First-principles data

Crystal; Space group; Theory; Result; measured
K2HfO4; C2/c, No. 15; HSE; calculated least direct gap 5.46 eV; -
CsKNaBP2; P4/nmm; HSE; calculated least direct gap 2.70 eV; -
27R-SiC; -; HSE; calculated least direct gap 4.20 eV; SiC (cubic, F-43m): smallest direct gap 6.0 eV (300 K)
Sr3BaO4; Pm-3m, No. 221; HSE; calculated least direct gap 3.89 eV; -
Ta2BaO6; P4/mmm, No. 123; HSE; "calculated least direct gap 4.01 eV; calculated band gap with spin-orbit coupling 3.61 eV"; "Ta2BaO6 (orthorhombic): band gap 4.1 eV; Ta2BaO6 (tetragonal, P4/mbm): band gap 3.8 eV"
CaLuCuS3; Pnma; HSE; "calculated least direct gap 2.27 eV; calculated band gap with spin-orbit coupling 2.26 eV"; -
Cd5Te4S; R3m, No. 160; HSE; "calculated least direct gap 1.13 eV; calculated band gap with spin-orbit coupling 0.83 eV"; -
Si4Te5Se3; I-4c2, No. 120; HSE; calculated least direct gap 2.19 eV; -
AuSrRbTe; P4/mmm, No. 123; HSE; calculated least direct gap 2.38 eV; -
MnSn2O5; Cmcm; HSE; "calculated least direct gap 1.56 eV; density 5.77 g/cm³; energy above competing phases 48 meV/atom"; -
TaCu3Se2S2; Cmm2, No. 35; HSE; calculated least direct gap 3.15 eV; -
PdBaCl6; R-3, No. 148; HSE; "calculated least direct gap 2.45 eV; calculated band gap with spin-orbit coupling 2.40 eV"; -